Computed values

Calculations on the SiH₃N(CH₂)(CH₃) + CH₄ abstraction channel of the gas-phase SiH₃N(CH₃)₂ + CH₃ reaction with ωB97M-V//ωB97X-D3(BJ) (remark: this method missed its lab check on activation energies) yield an activation enthalpy at 298 K (from separated reactants, doublet path) of 36.9 kJ/mol.
Calculations on an O atom (bonded to 2 Ga and 1 Zn; 2.67 Å from the defect) at interstitial H (charge +1; as a hydroxyl; nearest metals Zn at 2.3 Å, Ga at 2.4 Å, Zn at 2.4 Å, In at 2.6 Å and Zn at 2.7 Å) in amorphous InGaZnO4 (cooled at 3 K/ps) with r2SCAN (remark: not checked against measurements; a learned potential made the glass; without the cell's charged background, about 0.2 eV higher per unit of positive charge; with the core hole its sign may differ) yield an initial-state O 1s binding-energy shift (relative to its element's mean in the defect-free film) of -0.43 eV and an initial-state O 1s binding-energy shift (relative to the same atom without the defect) of -0.05 eV.
Calculations on tricarbonyl(cycloheptatriene)molybdenum adsorbed on a full inhibitor layer of trimethoxy(propyl)silane (bound by Si(nPr)(OMe)3 → SiC5H13O2* + CH2O* + ½ H2; 2.0 per nm²), less one molecule per cell, on pristine W(110) (1.48 nm² cell) with r²SCAN+rVV10 (remark: the adsorbed molecule has taken so much charge that it has all but reacted; the reference layer relaxed to a lower form) yield a shortest distance from the molecule's C to the surface's W of 2.10 Å, a height of the precursor's Mo above the undisturbed layer's top heavy atom of -2.8 Å and a net Bader charge of the adsorbed molecule of -3.52 e.
With r2SCAN, we obtain for F on O's site in amorphous In-Ga-Zn oxide (In:Ga:Zn = 3:1:1) (charge -1, as a fluoride ion, with two electrons trapped near it, with F bonded to In at 2.25 Å, In at 2.30 Å, In at 2.39 Å) (remark: a learned potential made the glass; in a larger cell the conduction band may take its electrons) a highest harmonic wavenumber of the defect's atoms, with the host held of 290 cm-1 and a Bader charge of that F of -0.80 e.
Calculations on an aluminum monovacancy (VAl) in Al₂Ti in Cmmm (with the a axis shorter than b) with PBEsol + transition-state theory with r²SCAN vibrations (remark: the same calculation in r2SCAN missed its lab check on diffusion in compounds) yield a log10 of the defect's own diffusion coefficient in cm²/s at 300 °C (along c) of -11.0.
With rev-vdW-DF2, we obtain for Mo(cyclo[CCHCHCHCHCH]) adsorbed on Mo(110) a net Bader charge on the adsorbate of -1.05 e, a work function change on adsorption (one adsorbate per 1.12 nm²) of -0.69 eV and a highest harmonic wavenumber of the adsorbate of 3064 cm-1.
With HISS, we obtain for a near-interface hydrogen interstitial in SiO₂/4H-SiC(11̄00) (5.6 Å into the amorphous SiO2 from interface 2, bonded to 1 O at charge +1, bonded to 1 Si at charge -1) (remark: one site in one model; a metastable level in HSE06; the H stays a proton, with its electrons on the stack's own atoms; the same calculation in HSE06 missed its lab check) a transition level above valence band of 4H-SiC (+1/0) of 3.22 eV and a transition level above valence band of 4H-SiC (0/-1) of 1.97 eV.
Calculations on the etch step (*Ge)SiCl3 + Cl(g) → *Ge• + SiCl4(g) (Cl• breaking the last Si-Ge back bond, from the Si side; once the site has reacted with 2 Cl2; Ge in place of three of the site's Si neighbours) on Si(100)-(2×1), with one Cl on each dimer atom (1.18 nm² cell) with r²SCAN+rVV10 (remark: this method missed its lab check on barriers; a lower path may exist; includes the strain of a crowded layer; other bonds change too; semilocal DFT tends to lower or remove radicals' barriers) yield a reverse barrier (from the adsorbed products) of 4.79 eV.
With r²SCAN + transition-state theory, we obtain for oxygen vacancy in 1:1:2 amorphous In-Ga-Zn oxide (In:Ga:Zn cation ratio) (162-atom sample no. 2) (remark: a learned potential made the glass; not checked against measurements) an activation energy of the defect's diffusivity (charge +2, 100 to 400 °C) of 1.33 eV and a log10 of the diffusivity's Arrhenius prefactor in cm²/s (charge +2, 100 to 400 °C) of -1.1.
Calculations on the reaction Ir(hfac)(CO)2* + H* → Ir(CO)2* + Hhfac* on Ir(111) (Hhfac: hexafluoroacetylacetone (enol), hfac: hexafluoroacetylacetonate) with r²SCAN+rVV10//rev-vdW-DF2 (remark: this method puts whole depositions too far uphill) yield a reaction energy (each species adsorbed separately) of 0.15 eV.
Calculations on single Cu atom on Se-deficient freestanding monolayer 1H-WSe₂, one Se atom removed from the top surface (at the transition state for passing through) with r²SCAN+rVV10 (remark: the path crosses beside the opening) yield a deformation energy of the sheet of 2.65 eV.
Calculations on one CO molecule in amorphous Si₂₈B₆P₄O₇₅ (BPSG, 3 B : 2 P : 14 Si) (at one cell's bottleneck, in a ring of 5 Si, 1 B, 1 P and 7 O atoms, centred 2.26 Å from the nearest atom of the undisturbed glass, closest contact C to B 2.58 Å) with r²SCAN+rVV10 (remark: the glass is a bond-switching model) yield a length of the hop over the barrier of 7.1 Å, a largest net move of an atom of the glass in the hop over the barrier of 0.1 Å, a barrier of that single hop from its shallower side (at coarser settings) of 0.89 eV and a barrier of that single hop from its deeper side (at coarser settings) of 0.89 eV.
Calculations on an ε-TaN(101̄1) slab with a layer of Ta adatoms on its N-terminated surface (1.12 nm² cell) with optB88-vdW//rev-vdW-DF2 (remark: not checked against measurements) yield a mean formation energy per adsorbate (0.9 per nm², against Ta(s)) of 1.56 eV and a mean formation energy per adsorbate (14.3 per nm², against Ta(s)) of 0.42 eV.
With r²SCAN+rVV10, we obtain for perovskite BaTiO₃ with 1 Ga and 1 Nb both substituting for Ti per 8 formula units (lowest arrangement found, stress-free, space group Cm) (remark: not checked against measurements) a mean bond length of Ga of 2.043 Å, a shortest bond of Ga of 2.031 Å, an effective coordination number of Ga of 6, a largest displacement of Ga from its ideal site of 0.05 Å and a largest displacement of O from its ideal site of 0.06 Å.
Calculations on RuCl₄ on CsCl-structured RuSi(110), mixed Ru/Si termination with rev-vdW-DF2 yield a shortest bond from adsorbate Ru to surface Si of 2.29 Å, a shortest bond from adsorbate Ru to surface Ru of 2.99 Å, a shortest bond from adsorbate Cl to surface Ru of 2.44 Å and a longest Ru-Cl bond length within the adsorbate of 2.39 Å.
Calculations on gaseous HfF3(NMe2) (name: (dimethylamido)trifluorohafnium) with PBE0-D3(BJ)//ωB97X-D3(BJ) (remark: not checked against measurements; a structure keeps a stray imaginary mode) yield an adiabatic ionization energy of 8.42 eV.